isolated Cu adatom on Cu(111) with 0.25 ML of Co substituted into the surface layer | DFT (PBEsol) (remark: not checked against measurements; the program warned about an electronic state; the added element's arrangement is assumed) | adatom migration barrier for hopping in the most favourable direction 0.191 eV